Simulation summary

With v2-sregTM, we obtain for NaNbO3 [Pm-3m] (at 4 GPa) (remark: doubtful) a CBM effective mass of 0.40 m₀.
With TASK, we obtain for Mg2YPO6 [R3] a CBM effective mass of 1.28 m₀.
With PBEsol, we obtain for NaAgO2 [Pmmm] (remark: doubtful: the gap is so narrow that the bands may be inverted) a CBM effective mass of 0.56 m₀.
Calculations on BaSrCa4P2Bi2 [I4mm] with r2SCAN yield a CBM effective mass of 0.20 m₀.
With r2SCAN, we obtain for MgCd2Zn4Te7 [R3m] (-0.75% isotropic strain within the (0001) plane) a CBM effective mass of 0.12 m₀.
With HSEsol, we obtain for C16H4Br4N4 [P-1] (+2.4% isotropic strain within the (100) plane) a CBM effective mass of 3.37 m₀.
With rVV10, we obtain for O1-NiO2 (uniaxial strain ∥ [0001]: -1.5%) (remark: doubtful: it relaxed to a cell whose proportions differ from the given one's by over 8%) a CBM effective mass of 0.72 m₀.
With EV93, we obtain for CsMg3CdAs3 [Pmm2] a CBM effective mass of 0.39 m₀.
Calculations on Ge2BiNbO6 [R3] (on the lattice of Sn2BiNbO6) with HLE17 (remark: doubtful) yield a CBM effective mass of 4.23 m₀.
With LDA, we obtain for SiSSe [P21/c] (+2% strain along the [001] axis, no transverse cell relaxation) a CBM effective mass of 0.61 m₀.
With HSE06, we obtain for ilmenite-type ZnSnO3 [R-3] (uniaxial strain ∥ [0001]: -2%) a CBM effective mass of 0.24 m₀.
Calculations on Ca5N2SeS [Cm] with HLE17 yield a CBM effective mass of 0.48 m₀.
Calculations on CdSnMg2O4 [Pmm2] with LMBJ yield a CBM effective mass of 0.53 m₀.
Calculations on Ruddlesden-Popper Sr2TiO4 [I4/mmm] with mBJ (remark: doubtful) yield a CBM effective mass of 0.80 m₀.
Calculations on Na2PtS2 [Immm] (uniaxial strain ∥ [010]: +1.6%) with r2SCAN (remark: doubtful) yield a CBM effective mass of 0.43 m₀.
Calculations on RuBi4Br2 [I4/m] ((110)-plane biaxial strain: +3%, cell clamped out of plane) with rev-vdW-DF2 yield a CBM effective mass of 0.68 m₀.
With HSE06, we obtain for ZnGa2S4 [Fd-3m] a CBM effective mass of 0.39 m₀.
With LDA, we obtain for Hf4ZrS10 [C2/m] (+3% shear strain between [010] and [001]) (remark: doubtful) a CBM effective mass of 0.53 m₀.
With r2SCAN, we obtain for CdHgZn4S6 [P3m1] a CBM effective mass of 0.18 m₀.
Calculations on CrTeBr [C2/m] with rVV10 yield a CBM effective mass of 0.56 m₀.
With TASK, we obtain for double perovskite Ca2LaNbO6 (uniaxial strain ∥ [001]: +1%) a CBM effective mass of 1.28 m₀.
Calculations on ScBiS3 [R3c] (-1% isotropic strain within the (0001) plane) with HSE06 yield a CBM effective mass of 0.64 m₀.
Calculations on In4SiO8 [C2/m] (at p = 8 GPa) with WC yield a CBM effective mass of 0.17 m₀.
With r2SCAN, we obtain for Sn2NbVO8F2 [Cm] (remark: doubtful) a CBM effective mass of 3.88 m₀.
With PBEsol, we obtain for Cu2BiScSe4 [I-42m] a CBM effective mass of 1.94 m₀.
Calculations on MgCdZn2O4 [R3m] with PBEsol yield a CBM effective mass of 0.13 m₀.
Calculations on Li3YAs2 [P-3m1] with HSE12 yield a CBM effective mass of 0.32 m₀.
Calculations on WSSe [P-6m2] ((0001)-plane biaxial strain: +1%, cell clamped out of plane) with LDA yield a CBM effective mass of 0.41 m₀.
With TASK, we obtain for rhombohedral WS2 (+1.5% [1-100]/[11-20] shear strain) (remark: doubtful) a CBM effective mass of 0.44 m₀.
With r2SCAN+rVV10, we obtain for Se2S [P1] (-1.2% isotropic strain within the (001) plane) a CBM effective mass of 0.36 m₀.
Calculations on AgAu3Bi4O8 [R-3m] with PBEsol yield a CBM effective mass of 0.41 m₀.
Calculations on C12H16Cl4N2O6Pt [P-1] (at p = 4 GPa) with EV93 yield a CBM effective mass of 1.70 m₀.